DFT results

- subsurface interstitial O under the Ru(10-10) surface, the most weakly bound atom of an adsorbed layer of 10.1 O atoms/nm² (7 per cell), with the others left on the surface, most stable site up to 2.15 Å deep: r2SCAN+rVV10 on rescaled rev-vdW-DF2 geometries (remark: the same calculation in rev-vdW-DF2 missed its lab check on pure metals) energy relative to O on the surface 2.42 eV
- (2×1)-reconstructed Si(100) surface with each dimer atom capped by a single H, band of the C-C stretch of CH3 bonded to C (mixed with the wag of CH2 bonded to C and Si; one mode per cell) at the reacting site after the step Si-H* + Si(nPr)(OMe)3 → Si-Si(nPr)(OMe)2* + MeOH, lateral cell size 1.2 nm²: r2SCAN+rVV10 (remark: not checked against measurements; the product may have lower forms) infrared intensity (per cell, field normal to the surface) 0.0 km/mol
- gas-phase protonolysis TS for Hf(OH)$_{3}$Cl + H$_{2}$O → Hf(OH)$_{4}$ + HCl, via the spin-singlet route: ωB97X-D3(BJ) Hf-Cl distance (breaking bond) 2.99 Å, Hf-Cl Mayer bond order (breaking bond) 0.27, H-O distance (breaking bond) 1.44 Å, H-O Mayer bond order (breaking bond) 0.20, Hf-O distance (forming bond) 2.05 Å, Hf-O Mayer bond order (forming bond) 0.75
- electron attachment to an isolated TeH(NiPr$_{2}$) molecule with dissociation into neutral TeH and the NiPr$_{2}$⁻ anion: B2GP-PLYP-D3(BJ)//ωB97X-D3(BJ) (remark: not checked against measurements) thermochemical threshold energy at 0 K 0.90 eV
- an extra Ca atom in borosilicate glass with four B to 15 Si, mean over cells' lowest sites: r2SCAN+rVV10 on r2SCAN geometries (remark: not checked against measurements; the glass is a bond-switching model) transition level above valence band (+2/0) 3.53 eV
- Pd$_{2}$Si in P-62m, hexagonal, $\mathrm{C_{i}}$ migration, fastest direction: [001]: r2SCAN + harmonic transition-state theory (remark: not checked against measurements; one saddle of the network is mostly a move of host atoms, with an assumed prefactor; one hop wasn't confirmed by a DFT saddle, so a barrier may be higher) log10 of the diffusivity in m²/s (100 °C) -24.3, log10 of the diffusivity in m²/s (400 °C) -16.3, log10 of the diffusivity in m²/s (800 °C) -12.6, activation energy of diffusion (Arrhenius slope at 400 °C) 1.33 eV, log10 of the diffusion prefactor D0 in m²/s (400 °C) -6.4
- β-Si3N4(0001) with 6.0 NH2 and 6.0 NH per nm², reaction N-SiH(NMe2)2* + N → N-Si(NMe2)2* + NH (hydrogen abstraction by a radical; following N-H* + SiH(NMe2)3 → N-SiH(NMe2)2* + HNMe2; the grafted Si is bonded to one NH of the surface), 1.50 nm² cell: r2SCAN+rVV10 N-H distance at the transition state (a bond that the reaction forms) 1.28 Å, Si-H distance at the transition state (a bond that the reaction breaks) 1.80 Å, lower bound on the transition state's imaginary frequency 1192 cm-1
- tetragonal O$_{3}$SrTi, defect pair of a missing oxygen atom and magnesium on the titanium site, charge +1, spin 1/2, on the O site with 4 Sr and 2 Ti at a mean 2.49 Å, about C1 symmetry, nucleus: Sr with 11 O at 2.60 to 2.84 Å, 2.6 Å from the atom with the most spin: DD-PBE0 on HSE06 geometries (remark: this charge is never the stable one; some of the distortion may be the host's own; the isotropic part lacks core polarization) isotropic ⁸⁷Sr hyperfine coupling a 5.12 MHz, axial ⁸⁷Sr hyperfine coupling b (A∥ = a + 2b) -0.34 MHz
- amorphous HfO$_{2}$ with 6.7 F atoms/nm², surface F atom (bonded to Hf; accepting an H bond from O; 0.7 Å below the adsorbate-free surface's top heavy atom; one of 2 alike) beside intact adsorbed HCOOH, θ = 0.84 nm⁻²: r2SCAN+rVV10 (remark: one small patch, and a learned potential made the glass; the surface is metastable, as it has a lower form; at best metastable, as a reacted form is lower; a bond of the surface opens) bond length F-Hf 2.01 Å, hydrogen-bond length from H to its acceptor (accepted from O) 1.44 Å
- Ni(CH$_{2}$CHCH$_{2}$)* → Ni(CH$_{2}$CCH$_{2}$)* + H* on the Ni-terminated (100) surface of δ-Ni$_{2}$Si (b < a < c setting) with 8.6 SiCl/nm² preadsorbed, simulation cell of 1.05 nm² in the surface plane: RPBE//rev-vdW-DF2 (remark: the layer rearranges into a lower form than its reference; the layer has a lower arrangement that the search missed; counts from the reactant's rearranged layer; the top may be too high, as its layer is in a higher form than the reactant's; a lower path may have been missed; no saddle, and the path may rise further) energy of the proposed path's top above the adsorbed reactant 4.26 eV
- amorphous indium gallium zinc oxide with an atomic ratio of In:Ga:Zn = 3:2:1, O atom (bonded to 1 In and 2 Ga; 3.70 Å from the defect) at interstitial H (charge -1; as H on metal; nearest metals In at 1.8 Å, Ga at 2.0 Å, Zn at 2.0 Å, Ga at 2.8 Å and Ga at 3.1 Å): LAK on r2SCAN geometries (remark: such values missed their lab check; a learned potential made the glass; usually not the lowest form at this charge) quadrupole coupling C_Q of ¹⁷O 3.92 MHz
- Ti in P6$_{3}$/mmc, hexagonal, suspended (10-11)-oriented film, 0.45 nm in thickness,, 4 atomic layers, both surfaces Ti-terminated and cleaved 0.37 Å above the next layer, T = 300 K, transport along [1-210]: PBEsol on rescaled r2SCAN geometries (remark: not checked against measurements; very sensitive to the Fermi level) ballistic conductance per width 1.49 G₀/nm, ballistic conductance per cross-sectional area 0.263 ×10¹⁵ S/m², ratio to the bulk's ballistic conductance per area 0.403, ratio to the bulk's conductivity (at the same constant relaxation time) 0.257, share of the ballistic conductance in the better-conducting spin channel 50 %
- cleavage of SiH$_{2}$Cl$_{2}$* into SiH$_{2}$Cl* + Cl* on a TaSi$_{2}$(10-12) slab terminated by Si and pre-covered by 3.9 N(CH$_{3}$)$_{2}$ per nm², simulation cell of 1.53 nm² in the surface plane: optB88-vdW//rev-vdW-DF2 (remark: the same calculation in rev-vdW-DF2 missed its lab check on clean surfaces' barriers; the layer rearranges into a higher form than its reference, and a lower one may exist; it binds differently on the clean surface; further bonds break past the saddle) energy of the transition state less that on the clean surface, both relative to the gas 0.92 eV
- formation of [Au(C$_{2}$O$_{4}$)(OH)]²⁻(aq) and H⁺(aq) from [Au(C$_{2}$O$_{4}$)(H$_{2}$O)]⁻(aq), ligand, in any protonation state: oxalate: r2SCAN-D4/SMD//B3LYP-D4 with no outer waters and a literature proton hydration energy (remark: the same calculation in ωB97M-V/SMD missed its lab check; the method's mean absolute error on like measurements is 4.0 log units) pKa at 25 °C 4.4
- Si-rich antiphase boundary on (0 0 1) with displacement vector 1/3[0 0 1] in C11b WSi2: r2SCAN + Landauer transport (remark: this method missed its lab check on pure metals' clean boundaries; sensitive to the cell, as the crystal has few channels) specific resistance 2.61 fΩ m², mean electron reflection probability 26.2 %, Landauer conductance per area 0.1002 ×10¹⁵ S/m²
- CF$_{4}$ on the (111) face of fluorinated bixbyite Y$_{2}$O$_{3}$ with 3.1 bridging F/nm², coverage 0.52 × 10¹⁴ cm⁻², molecular state: r2SCAN+rVV10 shortest bond from adsorbate F to surface Y 2.78 Å, largest change in C-F bond length on adsorption -0.019 Å